| Formula | Symmetry | Functional | Remark | Result |
|---|---|---|---|---|
| MnTiTaO6 | P42nm | HSE06 | - | calculated energy band gap 2.65 eV |
| hexagonal Ba2(NO3)(OH)3 | P-62m | r2SCAN | - | principal component of the electric field gradient at the barium site -7.36 ×10²¹ V/m²; barium electric field gradient (EFG) asymmetry parameter 0.00; magnitude of CQ(Ba) 42.0 MHz; maximum barium nuclear quadrupole resonance (NQR) frequency 21.0 MHz; principal component of the electric field gradient at the nitrogen site -0.38 ×10²¹ V/m²; nitrogen electric field gradient (EFG) asymmetry parameter 0.00 |
| orthorhombic TiAu4In | Pmmm | r2SCAN | - | volume-normalized absorption cross section of a small nanosphere in water (400–700 nm) 13 μm²/μm³; volume-normalized absorption cross section of a small nanosphere in water (700–1350 nm) 4.4 μm²/μm³ |
| monoclinic AgZrO(PO4) | C2/c | r2SCAN shifted to the HSE06 gap | - | RI (589 nm, ⊥ bc plane) 1.81; n (E ∥ b, λ = 589 nm) 1.87; n (E ∥ c, λ = 589 nm) 1.95 |
| RuC4O4I2 | C2/c | r2SCAN+rVV10 | - | mean Bader basin volume V_Bader of Ru 13.8 Å3; mean Bader basin volume V_Bader of C 9.8 Å3; mean Bader basin volume V_Bader of O 20.0 Å3; mean Bader basin volume V_Bader of I 48.7 Å3 |
| monoclinic Sr3Au2Sb2 | C2/m | r2SCAN+rVV10 | - | mean Bader basin volume V_Bader of Sr 20.2 Å3; mean Bader basin volume V_Bader of Au 30.4 Å3; mean Bader basin volume V_Bader of Sb 43.9 Å3 |
| monoclinic K2Ge3Te5 | C2/m | r2SCAN | - | electronic band gap at the r2SCAN level without SOC 0.14 eV |
| YNi4ZnGa2 | R-3m | r2SCAN | - | width of the hyperbolic frequency range 0.00 eV; average interband contribution to Im(ε) in the 800–2500 nm range 43 |
| monoclinic Th2Mn2Si2C | C2/m | r2SCAN | - | occupation n_6d per Th atom 2.8; occupation n_5f per Th atom 0.5; occupied Th 5f band center relative to the Fermi level -1.96 eV; occupation n_3d per Mn atom 5.6; occupied Mn 3d band center relative to the Fermi level -2.79 eV; occupation n_3p per Si atom 3.0 |
| tetragonal Cs2RbCr2Br7 | I4/mmm | r2SCAN+U+rVV10 | - | formation enthalpy -1.52 eV/atom |
| Bi4SnS7 | P21/m | r2SCAN+rVV10 | - | bulk modulus B 33 GPa |
| BaLa2MnSe5 | I4/mcm | r2SCAN+rVV10 | - | volume per atom 27.4 Å3/atom |
| triclinic C14H14ClN3O | P-1 | r2SCAN+rVV10 | - | magnitude of CQ(Cl) 8.07 MHz; maximum chlorine nuclear quadrupole resonance (NQR) frequency 4.34 MHz |
| orthorhombic RbNa2AgBr4 | Cmcm | r2SCAN+rVV10 | - | principal component of the electric field gradient at the rubidium site -0.55 ×10²¹ V/m²; rubidium electric field gradient (EFG) asymmetry parameter 0.54; magnitude of CQ(Rb) 1.76 MHz; maximum rubidium nuclear quadrupole resonance (NQR) frequency 0.924 MHz; principal component of the electric field gradient at the sodium site 0.37 ×10²¹ V/m²; sodium electric field gradient (EFG) asymmetry parameter 0.33 |
| tetragonal Sc2Mg2Ti | I4/mmm | r2SCAN | - | interband contribution to ε2 at 0.5 eV 73; interband contribution to ε2 at 0.75 eV 47; interband contribution to ε2 at 1 eV 36; interband contribution to ε2 at 1.25 eV 38; interband contribution to ε2 at 1.5 eV 36; interband contribution to ε2 at 2 eV 22 |
| orthorhombic BaCuTiS3 | Cmcm | r2SCAN | - | m*h,a 2.0 m_e; hole effective mass along c 4.3 m_e; hole effective mass along the b axis 14 m_e |
| trigonal RbRhVCl6 | P312 | HSE06 | - | maximum absolute site-projected moment within V spheres 2.47 Bohr magnetons |
| monoclinic Ag2BiF6 | C2/m | r2SCAN shifted to the HSE06 gap | - | refractive index at 589 nm for light polarized at 6° to a 0.94; n (E ∥ b, λ = 589 nm) 1.67; refractive index (589 nm, nearly ⊥ ab plane) 1.77 |
| orthorhombic LaYGe2 | Pmc21 | r2SCAN | - | principal component of the electric field gradient at the lanthanum site -4.95 ×10²¹ V/m²; lanthanum electric field gradient (EFG) asymmetry parameter 0.90; magnitude of CQ(La) 24.6 MHz; maximum lanthanum nuclear quadrupole resonance (NQR) frequency 4.82 MHz; principal component of the electric field gradient at the yttrium site 1.70 ×10²¹ V/m²; yttrium electric field gradient (EFG) asymmetry parameter 0.30 |
| monoclinic GeSCl | Cm | r2SCAN+rVV10 | - | electron effective mass 0.50 m_e |
| triclinic Tl2SiSe3 | P-1 | r2SCAN+rVV10 | - | band-gap shift per unit pressure -121 meV/GPa; calculated slope of Eg versus the natural logarithm of volume 2.55 eV; calculated change in the smallest direct energy gap per unit volumetric strain 3.44 eV; bulk modulus 21.1 GPa |
| BaPbHgO2I2 | Cm | r2SCAN+rVV10 | - | electron effective mass 0.83 m_e |
| monoclinic Ca3Co2Si4O14 | C2/c | r2SCAN+U | - | calculated energy band gap 1.44 eV |
| tetragonal Ca2RhAg | P4/mmm | r2SCAN | metallic, and in good metals electrons carry most of the heat | ratio of bulk modulus to shear modulus 2.05; vl 4.05 km/s; vt 2.20 km/s; Debye-averaged speed of sound 2.46 km/s; θ_Debye 260 K; theoretical minimum κL 0.60 W m⁻¹ K⁻¹ |